[r²SCAN+rVV10] MgCp2 adsorbed on chlorinated rutile TiO2(110), with 2.6 terminal Cl and 2.6 bridging Cl per nm², intact molecule, surface coverage 0.87 nm^-2: slab deformation energy = 0.26 eV, adsorbate distortion energy = 0.18 eV, adsorbate-surface interaction energy E_int at the adsorbed geometry = -1.44 eV, E_ads,nl (nonlocal dispersion part of the adsorption energy) = -0.63 eV